Simulation summary

[r²SCAN+rVV10 with HSE06 band edges] wurtzite MgSe in P63mc, substitutional As on the Se site, under the most favorable growth conditions for the defect: defect formation energy at mid-gap = 1.21 eV
[r²SCAN with HSE06 band edges] Bi2 O9 Sr4 in P21/c, substitutional Sn on the Bi site, Wyckoff position 2b (0.5, 0, 0), chemical potentials fixed by the host's decomposition products (remark: further charges may be stable): defect formation energy at mid-gap = 1.36 eV